r2SCAN+rVV10 shifted to the HSE06 gap gives Cl6KPb2Rb (Amm2) an absorption threshold for vertical transitions at α = 1 μm⁻¹ of 3.35 eV, a calculated energy difference ΔE (absorption onset minus band gap) of 0.05 eV, an absorption threshold for vertical transitions at α = 10 μm⁻¹ of 4.00 eV, an α_direct at λ = 589 nm of 0.00 per μm and a theoretical maximum power conversion efficiency of a 0.5 μm thick solar cell from direct absorption of 1.9 %.

r2SCAN+U shifted to the HSE06 gap gives Mg2FeTaO6 (R3) an absorption threshold for vertical transitions at α = 1 μm⁻¹ of 4.16 eV, a calculated energy difference ΔE (absorption onset minus band gap) of 0.15 eV, an absorption threshold for vertical transitions at α = 10 μm⁻¹ of 4.27 eV, an α_direct at λ = 589 nm of 0.00 per μm and a theoretical maximum power conversion efficiency of a 0.5 μm thick solar cell from direct absorption of 0.0 %.

r2SCAN shifted to the HSE06 gap gives CsKN2O6 (C2/c) an absorption threshold for vertical transitions at α = 1 μm⁻¹ of 5.71 eV, a calculated energy difference ΔE (absorption onset minus band gap) of 0.50 eV, an absorption threshold for vertical transitions at α = 10 μm⁻¹ of 6.68 eV, an α_direct at λ = 589 nm of 0.00 per μm and a theoretical maximum power conversion efficiency of a 0.5 μm thick solar cell from direct absorption of 0.0 %.

r2SCAN shifted to the HSE06 gap gives Ba3LaTa3O12 (R3m) an absorption threshold for vertical transitions at α = 1 μm⁻¹ of 5.01 eV, a calculated energy difference ΔE (absorption onset minus band gap) of 0.24 eV, an absorption threshold for vertical transitions at α = 10 μm⁻¹ of 5.25 eV, an α_direct at λ = 589 nm of 0.00 per μm and a theoretical maximum power conversion efficiency of a 0.5 μm thick solar cell from direct absorption of 0.0 %.

r2SCAN shifted to the HSE06 gap predicts that LiNaS (Pnma) has an absorption threshold for vertical transitions at α = 1 μm⁻¹ of 4.41 eV, a calculated energy difference ΔE (absorption onset minus band gap) of 0.06 eV, an absorption threshold for vertical transitions at α = 10 μm⁻¹ of 5.19 eV, an α_direct at λ = 589 nm of 0.00 per μm and a theoretical maximum power conversion efficiency of a 0.5 μm thick solar cell from direct absorption of 0.0 %.

r2SCAN+U shifted to the HSE06 gap predicts that Cl6Li3V (C2) has an absorption threshold for vertical transitions at α = 1 μm⁻¹ of 3.08 eV, a calculated energy difference ΔE (absorption onset minus band gap) of 0.16 eV, an absorption threshold for vertical transitions at α = 10 μm⁻¹ of 5.60 eV, an α_direct at λ = 589 nm of 0.00 per μm and a theoretical maximum power conversion efficiency of a 0.5 μm thick solar cell from direct absorption of 1.7 %.

r2SCAN shifted to the HSE06 gap predicts that O6PdPmSb (P-31c) (remark: 4f levels left out) has an absorption threshold for vertical transitions at α = 1 μm⁻¹ of 3.68 eV, a calculated energy difference ΔE (absorption onset minus band gap) of 0.08 eV, an absorption threshold for vertical transitions at α = 10 μm⁻¹ of 3.86 eV, an α_direct at λ = 589 nm of 0.00 per μm and a theoretical maximum power conversion efficiency of a 0.5 μm thick solar cell from direct absorption of 0.7 %.

r2SCAN+rVV10 shifted to the HSE06 gap gives AgCl5K2Zn (Cmc2_1) an absorption threshold for vertical transitions at α = 1 μm⁻¹ of 4.49 eV, a calculated energy difference ΔE (absorption onset minus band gap) of 0.50 eV, an absorption threshold for vertical transitions at α = 10 μm⁻¹ of 6.20 eV, an α_direct at λ = 589 nm of 0.00 per μm and a theoretical maximum power conversion efficiency of a 0.5 μm thick solar cell from direct absorption of 0.0 %.

r2SCAN+rVV10 shifted to the HSE06 gap gives glycine silver nitrate (C2H5AgN2O5) (P2_1) an absorption threshold for vertical transitions at α = 1 μm⁻¹ of 4.53 eV, a calculated energy difference ΔE (absorption onset minus band gap) of 0.39 eV, an absorption threshold for vertical transitions at α = 10 μm⁻¹ of 5.40 eV, an α_direct at λ = 589 nm of 0.00 per μm and a theoretical maximum power conversion efficiency of a 0.5 μm thick solar cell from direct absorption of 0.0 %.

r2SCAN shifted to the HSE06 gap predicts that F3KTl (P-1) has an absorption threshold for vertical transitions at α = 1 μm⁻¹ of 4.21 eV, a calculated energy difference ΔE (absorption onset minus band gap) of 0.41 eV, an absorption threshold for vertical transitions at α = 10 μm⁻¹ of 4.22 eV, an α_direct at λ = 589 nm of 0.00 per μm and a theoretical maximum power conversion efficiency of a 0.5 μm thick solar cell from direct absorption of 0.0 %.

r2SCAN shifted to the HSE06 gap gives AsCaHO4 (P2/c) an absorption threshold for vertical transitions at α = 1 μm⁻¹ of 5.68 eV, a calculated energy difference ΔE (absorption onset minus band gap) of 0.11 eV, an absorption threshold for vertical transitions at α = 10 μm⁻¹ of 6.97 eV, an α_direct at λ = 589 nm of 0.00 per μm and a theoretical maximum power conversion efficiency of a 0.5 μm thick solar cell from direct absorption of 0.0 %.

r2SCAN shifted to the HSE06 gap predicts that AcNpO5 (Immm) has an absorption threshold for vertical transitions at α = 1 μm⁻¹ of 3.80 eV, a calculated energy difference ΔE (absorption onset minus band gap) of 0.78 eV, an absorption threshold for vertical transitions at α = 10 μm⁻¹ of 3.89 eV, an α_direct at λ = 589 nm of 0.00 per μm and a theoretical maximum power conversion efficiency of a 0.5 μm thick solar cell from direct absorption of 0.6 %.

r2SCAN shifted to the HSE06 gap gives K3TlF4 (I4/mmm) an absorption threshold for vertical transitions at α = 1 μm⁻¹ of 5.38 eV, a calculated energy difference ΔE (absorption onset minus band gap) of 0.23 eV, an absorption threshold for vertical transitions at α = 10 μm⁻¹ of 5.46 eV, an α_direct at λ = 589 nm of 0.00 per μm and a theoretical maximum power conversion efficiency of a 0.5 μm thick solar cell from direct absorption of 0.0 %.

r2SCAN+rVV10 shifted to the HSE06 gap gives I2LaNpO2 (P4mm) an absorption threshold for vertical transitions at α = 1 μm⁻¹ of 3.28 eV, a calculated energy difference ΔE (absorption onset minus band gap) of 0.23 eV, an absorption threshold for vertical transitions at α = 10 μm⁻¹ of 3.96 eV, an α_direct at λ = 589 nm of 0.00 per μm and a theoretical maximum power conversion efficiency of a 0.5 μm thick solar cell from direct absorption of 2.1 %.

r2SCAN shifted to the HSE06 gap predicts that Ba2O3Sr (P-3m1) has an absorption threshold for vertical transitions at α = 1 μm⁻¹ of 3.83 eV, a calculated energy difference ΔE (absorption onset minus band gap) of 0.10 eV, an absorption threshold for vertical transitions at α = 10 μm⁻¹ of 5.26 eV, an α_direct at λ = 589 nm of 0.00 per μm and a theoretical maximum power conversion efficiency of a 0.5 μm thick solar cell from direct absorption of 0.2 %.

r2SCAN+rVV10 shifted to the HSE06 gap gives AuK3Se2 (R-3c) an absorption threshold for vertical transitions at α = 1 μm⁻¹ of 3.76 eV, a calculated energy difference ΔE (absorption onset minus band gap) of 0.62 eV, an absorption threshold for vertical transitions at α = 10 μm⁻¹ of 4.11 eV, an α_direct at λ = 589 nm of 0.00 per μm and a theoretical maximum power conversion efficiency of a 0.5 μm thick solar cell from direct absorption of 0.7 %.

r2SCAN+rVV10 shifted to the HSE06 gap gives Al2Br8LiTl (P-3) an absorption threshold for vertical transitions at α = 1 μm⁻¹ of 5.60 eV, a calculated energy difference ΔE (absorption onset minus band gap) of 0.08 eV, an absorption threshold for vertical transitions at α = 10 μm⁻¹ of 5.65 eV, an α_direct at λ = 589 nm of 0.00 per μm and a theoretical maximum power conversion efficiency of a 0.5 μm thick solar cell from direct absorption of 0.0 %.

r2SCAN shifted to the HSE06 gap gives Li6Po2Se (I4/mmm) an absorption threshold for vertical transitions at α = 1 μm⁻¹ of 2.90 eV, a calculated energy difference ΔE (absorption onset minus band gap) of 0.10 eV, an absorption threshold for vertical transitions at α = 10 μm⁻¹ of 3.96 eV, an α_direct at λ = 589 nm of 0.00 per μm and a theoretical maximum power conversion efficiency of a 0.5 μm thick solar cell from direct absorption of 5.5 %.

r2SCAN+rVV10 shifted to the HSE06 gap gives At2BrGd (C2/m) an absorption threshold for vertical transitions at α = 1 μm⁻¹ of 3.36 eV, a calculated energy difference ΔE (absorption onset minus band gap) of 0.27 eV, an absorption threshold for vertical transitions at α = 10 μm⁻¹ of 4.27 eV, an α_direct at λ = 589 nm of 0.00 per μm and a theoretical maximum power conversion efficiency of a 0.5 μm thick solar cell from direct absorption of 1.9 %.

r2SCAN+rVV10 shifted to the HSE06 gap predicts that BeBr4LiRb (P2_1/m) has an absorption threshold for vertical transitions at α = 1 μm⁻¹ of 6.13 eV, a calculated energy difference ΔE (absorption onset minus band gap) of 0.78 eV, an absorption threshold for vertical transitions at α = 10 μm⁻¹ of 6.84 eV, an α_direct at λ = 589 nm of 0.00 per μm and a theoretical maximum power conversion efficiency of a 0.5 μm thick solar cell from direct absorption of 0.0 %.

r2SCAN+rVV10 shifted to the HSE06 gap gives CsKSrI4 (I4mm) an absorption threshold for vertical transitions at α = 1 μm⁻¹ of 4.66 eV, a calculated energy difference ΔE (absorption onset minus band gap) of 0.19 eV, an absorption threshold for vertical transitions at α = 10 μm⁻¹ of 5.38 eV, an α_direct at λ = 589 nm of 0.00 per μm and a theoretical maximum power conversion efficiency of a 0.5 μm thick solar cell from direct absorption of 0.0 %.

r2SCAN shifted to the HSE06 gap gives BiCsGeO4 (P2_1/m) an absorption threshold for vertical transitions at α = 1 μm⁻¹ of 4.75 eV, a calculated energy difference ΔE (absorption onset minus band gap) of 0.04 eV, an absorption threshold for vertical transitions at α = 10 μm⁻¹ of 5.07 eV, an α_direct at λ = 589 nm of 0.00 per μm and a theoretical maximum power conversion efficiency of a 0.5 μm thick solar cell from direct absorption of 0.0 %.

r2SCAN+rVV10 shifted to the HSE06 gap predicts that C11H10N2O4 (P-1) has an absorption threshold for vertical transitions at α = 1 μm⁻¹ of 3.94 eV, a calculated energy difference ΔE (absorption onset minus band gap) of 0.03 eV, an absorption threshold for vertical transitions at α = 10 μm⁻¹ of 3.95 eV, an α_direct at λ = 589 nm of 0.00 per μm and a theoretical maximum power conversion efficiency of a 0.5 μm thick solar cell from direct absorption of 0.1 %.

r2SCAN+rVV10 shifted to the HSE06 gap gives AgBr5RbY (C2/c) an absorption threshold for vertical transitions at α = 1 μm⁻¹ of 4.48 eV, a calculated energy difference ΔE (absorption onset minus band gap) of 0.23 eV, an absorption threshold for vertical transitions at α = 10 μm⁻¹ of 4.80 eV, an α_direct at λ = 589 nm of 0.00 per μm and a theoretical maximum power conversion efficiency of a 0.5 μm thick solar cell from direct absorption of 0.0 %.